Simulation summary

Calculations on Ni₄CuSn [C2/m] with vdW-DF yield an average DOS within approximately ±0.2 eV of the Fermi level of 0.834 states/eV per atom.
Calculations on LaC₈ [P6/mmm] with hybrid DFT (HSE06) yield an average DOS within approximately ±0.2 eV of the Fermi level of 0.152 states/eV per atom.
With PBEsol+D3(BJ), we obtain for LaUAs₂ [P4/mmm] an average DOS within approximately ±0.2 eV of the Fermi level of 1.966 states/eV per atom, a mean carrier speed at the Fermi energy of 1.107 10⁵ m/s, a spin polarisation of the electronic states near the Fermi level of 83.80 % and a largest local spin magnetic moment μ_spin of 2.107 μB.
With HISS, we obtain for a (112̄0)-oriented Sc₂Pd₃Sn₂ surface [R3m] (4.5 Å thick) an average DOS within approximately ±0.2 eV of the Fermi level of 0.355 states/eV per atom.
With DFT-PBEsol, we obtain for a (101̄0)-oriented WCr₂ surface [P6₃/mmc] (12.4 Å thick) an average DOS within approximately ±0.2 eV of the Fermi level of 1.309 states/eV per atom.
Calculations on a (112̄0)-oriented ZrMo₂SiC₄ surface [P3m1] (8.5 Å thick) with r²SCAN+rVV10 yield an average DOS within approximately ±0.2 eV of the Fermi level of 0.420 states/eV per atom.
Calculations on a film, in (001) orientation, of SrMg₂Ag (approximately 13 Å thick) with hybrid DFT (HSE06) (remark: doubtful) yield an average DOS within approximately ±0.2 eV of the Fermi level of 0.448 states/eV per atom.
With r²SCAN+D3(BJ)-ATM+SOC, we obtain for a (101)-oriented Hf₅PtZn₄ surface [P4/mmm] (12.9 Å thick) an average DOS within approximately ±0.2 eV of the Fermi level of 0.647 states/eV per atom.
Calculations on a (100)-oriented HfTaNb surface [I4mm] (8.4 Å thick) with DFT-PBEsol yield an average DOS within approximately ±0.2 eV of the Fermi level of 1.281 states/eV per atom.
Calculations on SrNi₄P₂ [Cmmm] with r²SCAN+rVV10 yield an average DOS within approximately ±0.2 eV of the Fermi level of 0.805 states/eV per atom.
With hybrid DFT (HSE06), we obtain for HfCu₄Zn₄ [I4/mmm] an average DOS within approximately ±0.2 eV of the Fermi level of 0.245 states/eV per atom.
Calculations on a film, in (111) orientation, of Ti₃Ga (approx. thickness 9 Å, Au instead of the outermost Ga) with WC yield an average DOS within approximately ±0.2 eV of the Fermi level of 1.278 states/eV per atom, a spin polarisation of the electronic states near the Fermi level of -0.95 % and a largest local spin magnetic moment μ_spin of 0.220 μB.